Simulation summary

| Compound | System | Method | Remark | Result |
|---|---|---|---|---|
| zincblende GeSi | tungsten-for-germanium substitution, chemically ordered model, uncharged defect, 2 unpaired e⁻ | GGA-PBEsol | from a small supercell, whose images affect the defect strongly | radial distance R of the 4 nearest Si atoms from W 2.42 angstrom; spring constant along the W–Si axis for each of the 4 nearest Si atoms 10.5 eV/Å² |
| 4H-SiC | interstitial tungsten, polytype 4H, charge state 0 | HSE | from a small supercell, whose images affect the defect strongly | interatomic distance r between W and its 4th–6th closest Si atoms 2.45 angstrom; radial spring constant between tungsten and the 4th to 6th closest silicon atoms 5.1 eV/Å² |